DFT results

crystal & case & method & remark & calculated thin-slab bandgap (before the etch step, surface states included) [eV] & calculated HOMO–LUMO gap of the thin slab at the transition state, including surface states [eV] & calculated E$_{LUMO}$ − E$_{HOMO}$ of the reacted thin slab (surface states counted, any gas product removed) [eV] \\
\hline
Si(111):Br (1 Br per top Si) & etch step (*Si)3SiBr + HF(g) → (*Si)3SiF + HBr(g) (HF replacing Br), 1.15 nm² cell & r2SCAN+rVV10 & its k-points omit Γ, so the gap may be too wide & 1.28 & 1.28 & 1.29 \\